Calculated properties

Calculations on the protonolysis reaction WBr5(g) + HI(g) → WBr4I(g) + HBr(g) with ωB97X-D3(BJ) yield a r_W–I (new bond in product 1) of 2.56 Å, a Mayer bond order of the new W-I bond in the first product of 1.30, a Hirshfeld partial charge on the W atom of the first product of 0.35 e, an interatomic distance R(H-Br) of the newly created bond in the second product of 1.42 Å and a Mayer bond order of the new H-Br bond in the second product of 0.99.